Calculated properties

CH<sub>2</sub>CH<sub>2</sub>NCH<sub>2</sub> adsorbed on the Al-terminated Ni<sub>2</sub>Al<sub>3</sub>(10-11) surface by r²SCAN+rVV10//rev-vdW-DF2 (remark: the same calculation in rev-vdW-DF2 missed its lab check) => formation energy w.r.t. CH<sub>4</sub>(g) + NH<sub>3</sub>(g) + H<sub>2</sub>(g) 1.97 eV
SiO<sub>2</sub>(101) (α-cristobalite, 4.9 single silanols/nm²), loss peak (mostly the symmetric C-H stretch of CH3 bonded to Si) in the infrared difference spectrum (after less before, reacting groups only, field normal to the surface, 20 cm-1 line width) of the step O-SiMe3* + MoO2Cl2 → O-MoO2Cl* + SiMe3Cl (earlier: SiMe3(NMe2) binds at O-H and loses NMe2 as HNMe2), 1.6 nm² supercell by r²SCAN+rVV10 (remark: not checked against measurements; the product may have lower forms) => IR intensity loss per cell (equivalent single line of the same peak height) 2.1 km/mol
initially bare Au(100), after adsorbing 0.7 I per nm², removal of one surface atom as AuI(g), 1.34 nm² cell by rev-vdW-DF2//r²SCAN+rVV10 (remark: not checked against measurements; an upper bound) => energy of removal at the most favourable site found, using surface ligands where any are needed 3.49 eV
amorphous Al2O3 on amorphous InGaZn4O7, Zn atom (bonded to 4 O at 1.88 to 2.13 Å; 3.4 Å from the defect's centre; 4.0 Å into the amorphous InGaZn4O7 from the interface) at N on O's site with added H (charge +5; spin moment 1 μB; 6.7 Å into the amorphous InGaZn4O7 from the interface) in a stack by HSE (remark: one small model of the interface; includes a wider rearrangement of the stack; an unsure alignment; atoms move off their sites) => ground-state intrinsic atomic orbital charge q<sub>IAO</sub> of Zn 1.49 e
interstitial Fe in the Si<sub>4</sub>O<sub>5</sub>N<sub>2</sub>/Si(001) interface region, 0.2 Å into the Si from interface 2, bonded to 1 N + 4 Si at charge +2, bonded to 1 N + 5 Si at charge -1 by HSE (remark: one site in one model) => total spin moment in charge state +2 2 Bohr magnetons, closest-neighbor bond length of the Fe atom, to N, charge state +2 2.109 angstrom, IAO charge of the Fe atom, charge state +2 0.62 e, Hirshfeld spin on the main spin-bearing atom, Fe, q = +2 2.30 Bohr magnetons
MoO<sub>2</sub>I<sub>2</sub>(ads) → MoOI<sub>2</sub>(ads) + O(ads) on Mo(321) at a B precoverage of 16.2 nm⁻², 1.11 nm² surface supercell by harmonic transition-state theory on rev-vdW-DF2 (remark: this method missed its lab check on clean surfaces' barriers; the saddle has no imaginary mode on a rigid slab; the surface itself rearranges; the search may have missed a lower arrangement of the layer; may be too fast, as any rise to the separated fragments isn't counted) => log10 of the reactive uptake coefficient per gas-surface collision at T = 300 °C 0.0
sinoite (Si<sub>2</sub>N<sub>2</sub>O), complex of a substitutional F impurity at the O site and a substitutional P impurity at the Si site, charge -1, spin 1/2, about C1 symmetry, nucleus: F with 1 Si at 1.59 Å, part of the defect, 3.33 Å from the atom with the most spin by PBEsol on HSE06 geometries (remark: this charge is never the stable one; in a test radical the isotropic part was over 25% off the all-electron value) => Fermi contact hyperfine constant for ¹⁹F -0.15 MHz, axial component b of the fluorine-19 hyperfine interaction (A∥ = a<sub>iso</sub> + 2b) 1.02 MHz
ZrO<sub>2</sub>(001) (monoclinic, hydroxylated, bridging OH at 7.5 nm⁻²), C atom (in C3H9Si; bonded to 3 H and Si; one of 3 alike) of reacted SiMe3Cl (split into C3H9Si (on O) and Cl (on Zr)), at a coverage of 0.93/nm² by HSE06 ΔSCF on r²SCAN+rVV10 geometries (remark: its lab check passed, but had no case like this; other products may be lower) => C 1s binding energy (referenced to the vacuum level of the adsorbate-free surface, calibrated to one measured line) 288.82 eV